Task: estimate the PBEsol ΔSCF on r2SCAN+rVV10 geometries result for a C atom (bonded to 2 H, O and C) of intact adsorbed BuOH on Ru(0001)-p(2×2)-O (θ = 1/4, hcp sites) (θ = 0.99 nm⁻²) (remark: its lab check passed, but had no case like this).
Answer: binding energy E_b of the carbon 1s level with respect to the Fermi energy after calibration to one experimental line 286.08 eV

Q: What does PBEsol on HSE06 geometries give for the S_N defect in β-Si3N4 (space group P6_3/m) (-2 charge state, spin-1/2, at the N site with 3 Si neighbors at an average distance of 1.74 Å, near-C1 symmetry) (remark: this charge is never the stable one)?
A: The combined contribution of all nitrogen atoms to the net spin magnetisation is 0.25 electrons, the combined contribution of all sulfur atoms to the net spin magnetisation is 0.13 electrons and the combined contribution of all silicon atoms to the net spin magnetisation is 0.62 electrons.

Q: What does rev-vdW-DF2//r2SCAN+rVV10 give for the reaction O-H* + HfCp2Cl2 → O-Hf(C5H5)Cl2* + CpH (HfCp2Cl2 = dichlorobis(cyclopentadienyl)hafnium) at a full inhibitor layer of acetic acid (bound by AcOH + OH* → C2H3O2* + H2O; 3.4 per nm²), less one molecule per cell, on amorphous SiO2 with 4.1 OH per nm² (1.45 nm² cell) (remark: not checked against measurements; one patch of a glass that a learned potential made; the slab has a lower form)?
A: The ΔE‡ relative to the separated reactants is 0.92 eV, the E_TS − E_IS, with the adsorbed state as initial state (IS) is 1.80 eV, the TS energy on the inhibited surface relative to that on the uninhibited surface, each at its best site is 0.71 eV, the ΔE, separated reactants → adsorbed products is -0.50 eV and the ΔE_r for non-interacting reactants going to non-interacting products is -0.12 eV.

Task: estimate the HSE06 on r2SCAN geometries result for an O atom (bonded to 2 In and 1 Ga; 3.09 Å from the defect) at interstitial H (charge -1; as a hydroxyl; nearest metals Ga at 2.4 Å, Zn at 2.7 Å, In at 2.7 Å, In at 2.9 Å and Ga at 2.9 Å) in amorphous InGaZnO4 of low density (4.75 g/cm³) (remark: such values missed their lab check; a learned potential made the glass; it may ionize in a larger cell; metals trap two of the electrons, and in HSE06 such forms are almost never as stable as charge +1).
Answer: C_Q(¹⁷O) 5.22 MHz